Simulation summary

oxygen vacancy (V_O) in amorphous indium titanium oxide with In:Ti = 5:1, Fermi level at the conduction band edge, relative to ½O2 by HISS (remark: a learned potential made the glass; not checked against measurements; single trapped electrons weren't searched, and may be lower in hybrids) => standard deviation of the site-dependent formation energy for the charge state q = +2 0.52 eV
amorphous gallium zinc oxide (1:2 Ga:Zn) with one O replaced by Cl, E_F − E_CBM = 0, vs. ½Cl2 and ½O2 by HSE (remark: a learned potential made the glass; not checked against measurements) => standard deviation of the site-dependent formation energy for the charge state q = +1 0.34 eV
fluorine interstitial (F_i) in a-In-Ga-Zn-O with In:Ga:Zn = 1:2:1, Fermi level at the conduction band edge, relative to ½F2 by HSE (remark: a learned potential made the glass; not checked against measurements) => standard deviation of the site-dependent formation energy for the charge state q = -1 0.26 eV
hydrogen interstitial (H_i) in a-In-W-Zn-O with In:W:Zn = 3:1:2, Fermi level at the conduction band edge, relative to ½H2 by HSE06 (relaxed in HSE06) (remark: a learned potential made the glass; not checked against measurements; single trapped electrons weren't searched, and may be lower in hybrids) => standard deviation of the site-dependent formation energy for the charge state q = +1 0.20 eV, standard deviation of the site-dependent formation energy for the charge state q = -1 0.48 eV, site-to-site standard deviation of the defect formation energy (q = -1, hydride only for q = -1) 0.39 eV
an O vacancy holding one H in amorphous In-Sn oxide (In:Sn = 1:1), Fermi level at the conduction band minimum, against ½O2 and ½H2 by r²SCAN (remark: a learned potential made the glass; not checked against measurements) => standard deviation of the site-dependent formation energy for the charge state q = +1 0.47 eV
Cl on O's site in amorphous In-Zn oxide (In:Zn = 1:5), Fermi level at the conduction band minimum, against ½Cl2 and ½O2 by HSE (remark: a learned potential made the glass; not checked against measurements; the sites that gave a value needn't be typical; some sites trap no further electrons; some of its traps are shallow in r2SCAN, and may ionise in a larger cell) => standard deviation of the site-dependent formation energy for the charge state q = -1 1.12 eV
hydrogen interstitial (H_i) in amorphous In-Sn oxide with In:Sn = 5:1, Fermi level at the conduction band edge, relative to ½H2 by DD-PBE0 (remark: a learned potential made the glass; not checked against measurements; some of its traps are shallow in r2SCAN, and may ionise in a larger cell) => standard deviation of the site-dependent formation energy for the charge state q = -1 0.58 eV
V_O in amorphous In-Ga-Sn-O (In:Ga:Sn = 4:1:1 at. ratio), Fermi level at the conduction band edge, relative to ½O2 by DD-PBE0 (remark: a learned potential made the glass; not checked against measurements; some of its traps are shallow in r2SCAN, and may ionise in a larger cell) => standard deviation of the site-dependent formation energy for the charge state q = 0 0.47 eV
oxygen vacancy (V_O) in amorphous indium niobium oxide with In:Nb = 5:1, Fermi level at the conduction band edge, relative to ½O2 by HISS (remark: a learned potential made the glass; not checked against measurements; single trapped electrons weren't searched, and may be lower in hybrids) => standard deviation of the site-dependent formation energy for the charge state q = +2 0.45 eV
interstitial H in amorphous In-Ga-Sn oxide (In:Ga:Sn = 1:1:1), Fermi level at the conduction band minimum, against ½H2 by HSE06 (relaxed in HSE06) (remark: a learned potential made the glass; not checked against measurements) => standard deviation of the site-dependent formation energy for the charge state q = +1 0.27 eV, site-to-site standard deviation of the defect formation energy (q = -1, hydride only for q = -1) 0.33 eV
interstitial Cl in amorphous Ga-Zn oxide (Ga:Zn = 1:5), Fermi level at the conduction band minimum, against ½Cl2 by DD-PBE0 (remark: a learned potential made the glass; not checked against measurements) => standard deviation of the site-dependent formation energy for the charge state q = -1 0.41 eV
oxygen vacancy (V_O) in amorphous tin zinc oxide with Sn:Zn = 1:2, Fermi level at the conduction band edge, relative to ½O2 by HSE06 (relaxed in HSE06) (remark: a learned potential made the glass; not checked against measurements) => standard deviation of the site-dependent formation energy for the charge state q = +2 0.86 eV
single H trapped at an O vacancy in amorphous Sn–Zn–O with an Sn:Zn cation ratio of 2:1, E_F − E_CBM = 0, vs. ½O2 and ½H2 by HSE06 (relaxed in HSE06) (remark: a learned potential made the glass; not checked against measurements) => standard deviation of the site-dependent formation energy for the charge state q = +1 0.42 eV
an O vacancy in amorphous In-Al-Zn oxide (In:Al:Zn = 3:1:2), Fermi level at the conduction band minimum, against ½O2 by HISS (remark: a learned potential made the glass; not checked against measurements) => standard deviation of the site-dependent formation energy for the charge state q = +2 0.73 eV